Co_Mo (12-fold site) in Mo3B2 (No. 127) (on 1 of 18 sublattice sites) was studied in DFT-r2SCAN, where its lattice constant a equals 5.978 Å, its lattice constant c equals 3.139 Å, its mean distance from the doped site to its 12 nearest neighbours equals 2.584 Å and its change in volume per atom equals -1.628 %.

rhombohedral Ni3C was studied in DFT-r2SCAN, where its lattice constant a equals 4.550 Å and its lattice constant c equals 12.83 Å. As measured, it has a = 4.553, c = 12.92 Å.

LaTi2Zn9 (No. 166) was studied in DFT-PBEsol, where its elastic constant C13 equals 65.10 GPa, its elastic constant C33 equals 170.4 GPa, its elastic constant C44 equals 61.40 GPa, its largest spin moment on one atom equals 0.850 μB and its Poisson's ratio (Hill average) equals 0.260.

The (10-10) surface of InBiO2 (P63/mmc) (5.8 Å film) was studied in DFT-r2SCAN (remark: doubtful), where its density of states within about 0.2 eV of the Fermi level equals 0.199 states/eV per atom.

Within DFT-r2SCAN, NbVW2Ti4C8 (No. 12) is found to have a mean distance from Nb to its 6 nearest neighbours of 2.190 Å and a mean distance from V to its 6 nearest neighbours of 2.142 Å.

Ti8Ta2Al4C5Cl (Cm) (far pair) was studied in DFT-r2SCAN, where its density of states within about 0.4 eV of the Fermi level equals 0.408 states/eV per atom.

Within HSE12, Nb_Mo in MoP2 (No. 36) (on 1 of 12 sublattice sites) is found to have a density of states within about 0.4 eV of the Fermi level of 0.121 states/eV per atom.

Within BEEF-vdW, the (100) surface of Au3Ag2In2 (C2/m) (17.7 Å film) (remark: doubtful: it includes the strain energy of another functional's geometry) is found to have a surface energy of 0.51 J/m2.

Pb substituting for Mg in geikielite (MgTiO3) (R-3) (1 in 8) was studied in DFT-HSE06, where its calculated widest gap near the Fermi level equals 3.427 eV and its calculated gap between filled and empty levels equals 3.427 eV. Measurements on undoped MgTiO3 (R-3) find a band gap of 3.7 eV (298 K).

Within MACE-MPA-0 (machine-learned potential), Ba3TcO6 (No. 12) (remark: without LO-TO splitting) is found to have a highest zone-center phonon of 679 cm-1.

Within DFT (LDA), a sheet of LaH2I (R-3m) (2 layers) is found to have an ionization potential of 6.05 eV.

Within DFT-HSE06, neutral v_Se in Zn2SnSe4 (No. 121) (35-site supercell, all Δμ = 0 relative to the elemental phases) is found to have a formation energy of 1.83 eV.

Within DFT-HSE06, neutral Pd_Zr (13-fold site) in Zr4PdAg (No. 123) (24 atoms per supercell) is found to have a density of states within about 0.4 eV of the Fermi level of 0.621 states/eV per atom.

Within DFT (LDA), Ga6Al15Si2P19 (P1) (far pair) is found to have a largest spin moment on one atom of 0.000 μB.

the NbNi4(001) surface (No. 74) (12.2-Å-thick slab) was studied in MACE-MPA-0 (machine-learned potential), where its surface energy equals 2.10 J/m2.

Within DFT-HSE06, a thin (101)-oriented layer of Nb2Cu (thickness of about 8 Å, with substitution of the outermost Cu by Ni) is found to have a calculated band gap of 0.00 eV.